Computed values

Q: What does HSE06 give for tetragonal Sr₂ZrTcO₆ in #123?
A: The calculated Eg is 2.81 eV.

Q: What does r²SCAN+rVV10 give for monoclinic C₁₀H₂I₂O₂S₂ in #14?
A: The CBM effective mass is 3.50 mₑ.